Computed values

| formula | system | functional | average interfacial Rh-Cl bond length (added atoms to substrate) [Å] |
|---|---|---|---|
| Pnma Rh2Si(010) with one adsorbed Cl atom per cell | surface cell area 80 Å² | DFT-r2SCAN | 2.49 |